Computed values

Crystal; Symmetry; Functional; Remark; Average electron effective mass [mₑ]
C10H7P3; P-1, triclinic; rVV10; doubtful; 0.97
Pb2BiNbO6; C2/m; DFT-PBEsol; -; 0.44